Calculated properties

- a-C:H with 36 at.% H (modeled as C96H54), one Ne atom, at one cell's bottleneck, centred 1.89 Å from the nearest atom of the undisturbed glass, closest contact Ne to H 1.99 Å, at the transition state: r2SCAN+rVV10 (remark: the glass is a bond-switching model) net charge on the Ne atom by Bader partitioning -0.04 e, maximum host-atom displacement 0.19 Å, E_strain (glass) 0.08 eV
- amorphous SiO2 network, one Ne atom, at one cell's lowest site, centred 3.02 Å from the nearest atom of the undisturbed glass, closest contact Ne to O 3.04 Å, at rest: r2SCAN+rVV10 (remark: a learned potential made the glass) net charge on the Ne atom by Bader partitioning -0.01 e, maximum host-atom displacement 0.02 Å, E_strain (glass) 0.00 eV
- OSG network (SiCOH) of composition Si30C10O55H30 with a third as many CH3 groups as silicon atoms, one Ne atom, at one cell's bottleneck, centred 2.1 Å from the nearest atom of the undisturbed glass, closest contact Ne to H 2.25 Å, at the transition state: r2SCAN+rVV10 (remark: the glass is a bond-switching model) net charge on the Ne atom by Bader partitioning -0.03 e, maximum host-atom displacement 0.43 Å, E_strain (glass) 0.08 eV